FeCaSrGeO6 (space group P42/mmc, no. 131) was studied in TM (remark: doubtful: it includes the strain energy of another functional's geometry), where its formation energy equals -2.2 eV/atom.
CrGa2Bi2 (space group Ibam) was studied in r2SCAN (remark: doubtful: it includes the strain energy of another functional's geometry), where its formation energy equals 0.1 eV/atom.
Within PET-OMat-S (machine-learned potential), CdGe2 (space group R-3m, no. 166) is found to have a formation energy of 0.2 eV/atom.
Within SevenNet-l3i5 (machine-learned potential), Co3Fe2Ni3 (space group Pm, no. 6) is found to have a formation energy of 0.0 eV/atom.
Within PBEsol, AlWO4 (space group Pmmm, no. 47) is found to have a formation energy of -2.4 eV/atom.
Within rMS-RPBEl, Mn2Pt10AsP (space group I4/mmm) (spins ferromagnetic) (remark: doubtful: it includes the strain energy of another functional's geometry) is found to have a formation energy of -0.4 eV/atom.
In5Y4La (space group P4/mmm, no. 123) was studied in HSE06 (remark: doubtful: it includes the strain energy of another functional's geometry), where its formation energy equals -0.6 eV/atom.
Au3Ba2P3 (space group Immm, no. 71) was studied in PBEsol, where its formation energy equals -0.6 eV/atom.
Cd2MgTe3 (space group Cm, no. 8) (Cm order) was studied in PBEsol, where its formation energy equals -0.5 eV/atom.
Within r2SCAN+D3(BJ), Mo3SnS6Te2 (space group P3m1, no. 156) is found to have a formation energy of -0.6 eV/atom.
Within r2SCAN, Ti3V3Ir2 (space group R32) is found to have a formation energy of -0.6 eV/atom.
Within LDA, C18H12N2O2 (space group C2, no. 5) (remark: doubtful: it includes the strain energy of another functional's geometry) is found to have a formation energy of 0.0 eV/atom.
CsCN5O2 (space group Cc, no. 9) was studied in SevenNet-0 (machine-learned potential), where its formation energy equals -0.2 eV/atom.
Within r2SCAN, HgCdPb2Se4 (space group P3m1, no. 156) is found to have a formation energy of -0.5 eV/atom.
Within r2SCAN, Bi4SeS (space group P-3m1) (remark: doubtful: it includes the strain energy of another functional's geometry) is found to have a formation energy of -0.2 eV/atom.
Ti3NO2 (space group P-3m1, no. 164) was studied in HSE06, where its formation energy equals -2.2 eV/atom.
Within PBEsol, InCdAg3Au4 (space group P-1, no. 2) (P-1 order with 100% unlike pairs) is found to have a formation energy of -0.1 eV/atom.
Within rSCAN, RhMn3Ti4 (space group P4/mmm, no. 123) is found to have a formation energy of -0.3 eV/atom.
Ga7AlP4Bi4 (space group R3m) was studied in r2SCAN, where its formation energy equals -0.1 eV/atom.
Al4CoNi2 (space group R-3m, no. 166) was studied in HSE06 (remark: doubtful: it includes the strain energy of another functional's geometry), where its formation energy equals -0.1 eV/atom.
BiInCdTe (space group R3m, no. 160) was studied in SevenNet-0+D3(BJ) (machine-learned potential), where its formation energy equals -0.1 eV/atom.
InPd3Sc4 (space group R-3m, no. 166) was studied in r2SCAN, where its formation energy equals -0.8 eV/atom.
Al3PtCo2 (space group P4/mmm, no. 123) was studied in HSE06, where its formation energy equals -0.7 eV/atom.
Within r2SCAN, InB4Sb5 (space group Imm2) is found to have a formation energy of 0.4 eV/atom.